Simulation summary

Cu2BeSnTe4 (I-4) | AMSET without the carriers' screening of phonons (r2SCAN's bands fitted to HSE06's, with spin-orbit coupling) | electrical conductivity σ computed with AMSET for 10¹⁹ cm⁻³ hole doping at 600 K: 177 S/cm | AMSET-calculated mobility at 600 K for a hole concentration of 10¹⁹ cm⁻³: 110 cm²/(V s)